compound; symmetry; case; method; remark; result
TlYbF3; Pm-3m; -; DSH; 4f levels left out; calculated band gap 7.18 eV
zirconium titanium tungsten nitride (Zr₂TiWN₄); C2/m; -1.5% biaxial strain parallel to (100), zero out-of-plane strain; PET-OMat-S (machine-learned potential); -; "elastic strain energy 9.934 meV/atom; average in-plane normal stress (+ tensile, − compressive) -10.07 GPa"
intermetallic CoPt₂Zn; P4mm; -; MACE-MPA-0 (machine-learned potential); without LO-TO splitting; highest phonon wavenumber at q = 0 (without LO–TO splitting) 218 1/cm
silver tin telluride (AgSn₂Te₃); Immm; -; r²SCAN; -; V/N 29.2 A^3/atom
intermetallic CoAuPd₄Sn₆; P-3m1; -; PBEsol; -; density of states within about 0.4 eV of the Fermi energy 0.483 states/eV per atom
intermetallic Cu₄Al; R-3m; -; WC; -; V/N 12.1 A^3/atom
intermetallic Cr₂Al; P-3m1; 120° spin spiral; PBEsol; -; magnetic moment per atom 0.00 μB per atom
lanthanum tin oxide (LaSnO); P4/nmm; -; r²SCAN; -; bulk modulus K 66 GPa
CoIn3Sb3; Fmm2; -; PET-OMat-S (machine-learned potential); -; lowest zone-center optical phonon frequency (negative if imaginary) -53.27 1/cm
nickel germanide (Ni₅Ge); Cmmm; -; PET-OMat-S (machine-learned potential); -; V/N 11.1 A^3/atom
mercury vanadium sulfide (HgVS₂); Pmc2₁; spin polarisation off; optB86b-vdW; -; density of states within about 0.4 eV of the Fermi energy 0.608 states/eV per atom
V₄Se₇S; P3m1; FM state; optB88-vdW; doubtful: it includes the strain energy of another functional's geometry; E_f -0.76 eV per atom